Simulation summary

crystal  symmetry  system  method  remark  result
hexagonal lanthanum oxide  P-3m1  vacancy–Al complex (V_O–Al_La), charge -2, spin 1, on the O site with 4 La at a mean 2.39 Å, about C1 symmetry, nucleus: Al with 3 O at 1.83 to 1.86 Å, part of the defect, 3.91 Å from the atom with the most spin  r2SCAN on HSE06 geometries  the ground state is unsure; probably depends on the cell's size; the isotropic part lacks core polarization  isotropic ²⁷Al hyperfine coupling a 2.38 MHz; axial ²⁷Al hyperfine coupling b (A∥ = a + 2b) -0.26 MHz
diamond(100)-(2×1), with one H on each dimer atom, after replacing 11.9 H per nm² by Br  -  reaction H(surface) + HBr(g) → Br(surface) + H2(g), 1.01 nm² cell  r2SCAN+rVV10  this method missed its lab check on metals; a rebuilt layer, which a real surface needn't reach  mean reaction energy (from zero up to this coverage) 1.76 eV; mean reaction energy (from 7.9 per nm² up to this coverage) 3.73 eV
detachment of the CCHCHCHCH ring from Pt(cyclo[CCHCHCHCH])(CH3)3* on Pt(111), with the ring and Pt(CH3)3 both remaining adsorbed  -  -  harmonic transition-state theory on rev-vdW-DF2  this method missed its lab check on barriers; an adsorbate's ring lies on the surface, and has nearly left its metal; a pose with a barely broken bond is lower; the saddle has no imaginary mode on a rigid slab  log10 of the forward rate constant in s⁻¹ (200 °C) 9.7; log10 of the forward rate constant in s⁻¹ (300 °C) 10.3; log10 of the forward rate constant in s⁻¹ (400 °C) 10.8
zirconium nitride  Fm-3m  random substitution of zirconium by titanium, 12.0 per 100 lattice sites, or 24% of the Zr sites  r2SCAN on PBEsol geometries  -  rough share of the projected density of states at the Fermi level (on Zr) 47 %; rough share of the projected density of states at the Fermi level (on N) 15 %; rough share of the projected density of states at the Fermi level (on Ti) 38 %
vanadium disilicide  P6_222  suspended (0001)-oriented film, 1.9 nm in thickness,, 9 atomic layers  RPBE on rescaled r2SCAN geometries  this method missed its lab check on elements' work functions  work function 3.97 eV
non-polar orthorhombic (Pbcn) Hf0.5Zr0.5O2 with Ba on 3.12% of the cation sites and W on 3.12% of the cation sites  -  stress-free, one quasi-random Hf15Zr15BaWO64 cell  DFT (PBEsol)  not checked against measurements  shortest edge of the pseudocubic cell 4.985 Å; middle edge of the pseudocubic cell 5.187 Å; longest edge of the pseudocubic cell 5.649 Å
3C-SiC  F-43m  C on Si's site next to C on Si's site, 3C polytype, charge +2, Cs symmetry, local vibrational mode: the 6th highest of 6, mostly of atoms other than the defect's C and C, in a phonon gap  r2SCAN meta-GGA  the structure may be metastable in r2SCAN  share of the mode's kinetic energy (on a C 1.48 Å from the defect's C) 0.20; share of the mode's kinetic energy (on a nearby C, the higher in share of 2 such) 0.15; share of the mode's kinetic energy (on a nearby C, the lower in share of 2 such) 0.15; share of the mode's kinetic energy (on a C 1.61 Å from the defect's C, the higher in share of 2 such) 0.14; share of the mode's kinetic energy (on a C 1.61 Å from the defect's C, the lower in share of 2 such) 0.14
β-gallium oxide  -  Be–Al complex (Be_Ga–Al_Ga), charge +1, spin 1, on the Ga site with 4 O at a mean 1.84 Å and the Ga site with 6 O at a mean 2.00 Å, about C1 symmetry  r2SCAN on HSE06 geometries  -  net spin on all the Al atoms 0.00 electrons; net spin on all the Be atoms -0.02 electrons; net spin on all the Ga atoms -0.04 electrons; net spin on all the O atoms 2.06 electrons
ordered Hf0.5Zr0.5O2  Pc  H–La complex (H_i–La_Hf), polar orthorhombic phase, Hf and Zr in alternate (001) planes, charge -1, spin 1/2, about C1 symmetry, nucleus: Zr with 7 O at 2.03 to 2.30 Å, 3.53 Å from the atom with the most spin  DD-PBE0 on HSE06 geometries  hardly checked against measurements for such a metal; this charge is never the stable one; the orbital term is left out, and may be large; the isotropic part lacks core polarization  axial ⁹¹Zr hyperfine coupling b (A∥ = a + 2b) -0.70 MHz
excess nitrogen atom in a-Al60Ti40  -  in one cell, at the most stable site, with nearby atoms Ti 1.98, Ti 2.00, Al 2.10, Ti 2.10, Ti 2.15, Ti 2.18 Å away  r2SCAN meta-GGA  a learned potential made the glass  vibrational frequency of N in the fixed host (lowest of three modes) 373 cm⁻¹; vibrational frequency of N in the fixed host (middle of three modes) 432 cm⁻¹; vibrational frequency of N in the fixed host (highest of three modes) 614 cm⁻¹
a-InGaO (In:Ga = 1:2)  -  O atom (of a hydroxyl; neighbours Ga at 1.91 Å (which has 4 O), Ga at 2.27 Å (6 O), In at 2.59 Å (6 O); H at 0.994 Å; 0.99 Å from the defect) at an O vacancy holding two H (charge +2; as one H on metal and a hydroxyl; the missing O was bonded to 2 In and 1 Ga; nearest metals Ga at 1.9 Å, In at 2.3 Å, In at 2.4 Å, In at 3.4 Å and Ga at 3.5 Å)  r2SCAN meta-GGA  such values missed their lab check; a learned potential made the glass; includes a lasting rearrangement of the glass  quadrupole coupling C_Q of ¹⁷O 5.40 MHz; field-gradient asymmetry η 0.51
amorphous In-Ga-Zn oxide (In:Ga:Zn = 4:1:1)  -  Zn atom (bonded to 4 O; 3.80 Å from the defect) at an O vacancy with one H 3.2 Å away (charge -1; as H on metal; the missing O was bonded to 2 In, 1 Ga and 1 Zn; the metals nearest to the vacant site are Ga at 1.5 Å, In at 1.9 Å, In at 2.1 Å, Ga at 3.7 Å and In at 3.8 Å)  r2SCAN meta-GGA  not checked against measurements; a learned potential made the glass; it may ionize in a larger cell; metals trap two of the electrons, and in HSE06 such forms are almost never as stable as charge +1; includes a lasting rearrangement of the glass; without the cell's charged background, about 0.2 eV higher per unit of positive charge; with the core hole its sign may differ  initial-state Zn 1s binding-energy shift (relative to its element's mean in the defect-free film) 0.19 eV; initial-state Zn 1s binding-energy shift (relative to the same atom without the defect) -0.10 eV